Computed values

When OSiZr (Cmcm, orthorhombic) is calculated with DFT (r2SCAN), the crystal density is 5.22 g/cm^3, the E$_{compound}$ − E$_{competing}$ phases is 330 meV per atom, the cohesive energy of the solid is 6.27 eV per atom and the DOS(E$_F$) is 0.18 per eV per atom. We ran r²SCAN+rVV10 on C$_{12}$GeSi$_{11}$ (P3m1, trigonal) and found that its crystal density is 3.49 g/cm^3, its E$_{compound}$ − E$_{competing}$ phases is 31 meV per atom and its cohesive energy of the solid is 6.50 eV per atom. We ran r²SCAN+rVV10 on Te$_3$ThTl$_2$ (C2/m, monoclinic) and found that its crystal density is 7.68 g/cm^3, its E$_{compound}$ − E$_{competing}$ phases is -36 meV per atom and its cohesive energy of the solid is 4.02 eV per atom. When Ba$_3$O$_{12}$Si$_3$Y$_2$ (Ia$\bar{3}$d, cubic) is calculated with DFT (r2SCAN), the crystal density is 4.99 g/cm^3, the E$_{compound}$ − E$_{competing}$ phases is 75 meV per atom and the cohesive energy of the solid is 6.46 eV per atom. We ran DFT (r2SCAN) on C$_3$Mg$_5$Nb$_2$O$_6$Ti$_2$ (P$\bar{3}$m1, trigonal) and found that its crystal density is 4.93 g/cm^3, its E$_{compound}$ − E$_{competing}$ phases is 36 meV per atom, its cohesive energy of the solid is 6.14 eV per atom and its DOS(E$_F$) is 0.13 per eV per atom. We ran DFT (r2SCAN) on B$_{14}$C$_{12}$N$_{13}$ (P$\bar{3}$, trigonal) and found that its crystal density is 2.14 g/cm^3, its E$_{compound}$ − E$_{competing}$ phases is 28 meV per atom and its cohesive energy of the solid is 7.06 eV per atom. When Ga$_3$N$_3$OZn (P1, triclinic) is calculated with r²SCAN+rVV10, the crystal density is 6.04 g/cm^3, the E$_{compound}$ − E$_{competing}$ phases is 32 meV per atom and the cohesive energy of the solid is 4.43 eV per atom. When MoN$_2$Ti (P6$_3$/mmc, hexagonal) is calculated with DFT (r2SCAN), the crystal density is 7.33 g/cm^3, the E$_{compound}$ − E$_{competing}$ phases is 202 meV per atom, the cohesive energy of the solid is 6.01 eV per atom and the DOS(E$_F$) is 0.69 per eV per atom. When Si2O3Cl2 (I-42d) is calculated with r²SCAN+rVV10, the crystal density is 2.03 g/cm^3, the E$_{compound}$ − E$_{competing}$ phases is 33 meV per atom and the cohesive energy of the solid is 5.44 eV per atom. We ran r²SCAN+rVV10 on HgSeTa$_7$Te (P4/nmm, tetragonal) and found that its crystal density is 13.59 g/cm^3, its E$_{compound}$ − E$_{competing}$ phases is 7 meV per atom, its cohesive energy of the solid is 6.67 eV per atom and its DOS(E$_F$) is 0.60 per eV per atom. When Ca$_2$ILiO$_6$ (R$\bar{3}$, rhombohedral) is calculated with DFT (r2SCAN), the crystal density is 4.43 g/cm^3, the E$_{compound}$ − E$_{competing}$ phases is 22 meV per atom and the cohesive energy of the solid is 4.40 eV per atom. When mullite-type Al$_4$Bi$_2$O$_9$ is calculated with DFT (r2SCAN), the crystal density is 6.21 g/cm^3, the E$_{compound}$ − E$_{competing}$ phases is -27 meV per atom and the cohesive energy of the solid is 5.63 eV per atom. In experiments on it, the density is 6.12 g/cm³. When CsLiNi$_{12}$O$_{18}$Sb$_2$ (Cm, monoclinic) is calculated with r²SCAN+U, the crystal density is 5.77 g/cm^3 and the E$_{compound}$ − E$_{competing}$ phases is 29 meV per atom. When AsB$_7$K$_4$Nb$_4$O$_{24}$ (P1, triclinic) is calculated with DFT (r2SCAN), the crystal density is 3.22 g/cm^3, the E$_{compound}$ − E$_{competing}$ phases is 11 meV per atom and the cohesive energy of the solid is 6.20 eV per atom. When monoclinic barium carbonate is calculated with r²SCAN+rVV10, the crystal density is 4.29 g/cm^3, the E$_{compound}$ − E$_{competing}$ phases is 18 meV per atom and the cohesive energy of the solid is 6.15 eV per atom. As measured, BaCO3 (witherite, Pnma) has a density of 4.3 g/cm³. When NbRh4Ga3 (P4/mmm) is calculated with DFT (r2SCAN), the crystal density is 10.39 g/cm^3, the E$_{compound}$ − E$_{competing}$ phases is 56 meV per atom, the cohesive energy of the solid is 5.24 eV per atom and the DOS(E$_F$) is 0.76 per eV per atom.